Simulation summary

Formula & System & Theory & Remark & Quadrupole coupling C_Q of ¹¹⁵In [MHz] \\
\hline
amorphous InGaZnO4 with a low mass density of 5.53 g cm⁻³ & In atom (bonded to 5 O; to 6 O without the defect; 2.38 Å from the defect) at an O vacancy (charge +2; the missing O was bonded to 2 In and 1 Zn; nearest metals In at 2.2 Å, In at 2.4 Å, Zn at 2.6 Å, Zn at 3.7 Å and Zn at 3.7 Å) & LAK on r2SCAN geometries & such values missed their lab check, which had only other elements; a learned potential made the glass & -236 \\